Within DFT (r2SCAN), Nb6GaSn (Amm2, No. 38) is found to have a colour CIELAB (L*) of 79, a colour CIELAB (a*) of 1, a colour CIELAB (b*) of 3 and a colour CIELAB (C*) of 3.